Calculated properties

monoclinic Ho2K2PaS6 in C2/m, no. 12 by HSE (remark: 4f levels left out) => calculated band gap 1.95 eV
monoclinic Ca2GaO6V in P21/c, no. 14 by HSE => calculated band gap 3.30 eV
orthorhombic RuYZn in Pnma, no. 62 by r²SCAN => calculated band gap 0.00 eV
trigonal Al2Fe3Si in P-3m1, no. 164 by r²SCAN => calculated band gap 0.00 eV
orthorhombic Cr2HoO8Y in F222, no. 22 by HSE (remark: 4f levels left out) => calculated band gap 1.97 eV
Ba3CaP2Cl2 in Cm by r2SCAN+rVV10 => calculated band gap 1.42 eV
SbBO3 in P-1 by HSE => calculated band gap 3.96 eV
cubic GeNiSr in P213, no. 198 by HSE => calculated band gap 0.00 eV
monoclinic MoO5Zr in C2/c, no. 15 by HSE => calculated band gap 3.58 eV
triclinic Be8Na5O11Rb in P-1, no. 2 by HSE => calculated band gap 5.54 eV
trigonal O6RuScY in P-31c, no. 163 by HSE => calculated band gap 0.30 eV
tetragonal Ba2BiCu3O6 in P4/mmm, no. 123 by HSE => calculated band gap 2.07 eV
Bi2ScS4Br in C2/m by HSE => calculated band gap 2.55 eV
rhombohedral BiBr6RbTl2 in R3, no. 146 by HSE => calculated band gap 3.94 eV
K2TiSi3O9·H2O in P212121 by HSE => calculated band gap 5.37 eV
orthorhombic H2O3Po in P212121, no. 19 by r2SCAN+rVV10 => calculated band gap 3.63 eV